{"compound": "CuTe2I", "space_group": "P21/c", "system": "(100) surface, 7.9 Å film", "method": "RPBE", "work function [eV]": 4.61}